Calculated properties

At the DFT-HSE06 level, a Cu dopant on a Pd site (next to 2 Mo and 10 Pd) in MoPd₇ (Fmmm, orthorhombic) (1 out of 28) (remark: doubtful: it includes the strain energy of another functional's geometry) shows an energy of substitution of 0.25 eV.